Simulation summary

Calculations on Mn3Rh4Pd2In2Sn (Pmmn) with r2SCAN yield an atomic volume of 15.6 Å^3/atom.

Calculations on KAu3Hf2O6 (C2/m) with r2SCAN yield a total magnetic moment per atom of 0.00 μB per atom.